First-principles data

compound & space group & system & theory & remark & substitution energy [eV] \\
\hline
HfMo3Nb2 & P4/mmm & Ta-on-Nb substitution (TaNb), sublattice concentration 1/8 & hybrid DFT (HSE06) & doubtful: it includes the strain energy of another functional's geometry & -0.11 \\
AgCl6PdTl2 & Fm-3m & Pb-on-Tl substitution (PbTl), sublattice concentration 1/8 & PET-OMAD-S (machine-learned potential) & - & -0.03 \\
BaFS & C2/m & Cs-on-Ba substitution (CsBa), sublattice concentration 1/8 & hybrid DFT (HSE06) & - & 3.85 \\
BCo2Ni & C2 & Cu-on-Ni substitution (CuNi), sublattice concentration 1/8 & DFT-PBEsol & - & 0.55 \\
Rh2Pt9Au & P4/mmm & Co substituting for Rh, 1 in 4 & MACE-MPA-0 (machine-learned potential) & - & -0.23 \\
Nb4VN5 & P-6m2 & O substituting for N (site 2 of 3), 1 in 20 & DFT (r2SCAN) & - & -1.30 \\
Al3Hf2W & R-3m & Sn-on-Al substitution (SnAl), sublattice concentration 1/12 & r²SCAN+D3(BJ) & - & 0.86 \\
AgAl4Cu2 & I4mm & Zn-on-Cu substitution (ZnCu) (next to 8 Al and 4 Cu), sublattice concentration 1/10 & DFT (LDA) & doubtful: it includes the strain energy of another functional's geometry & 0.39 \\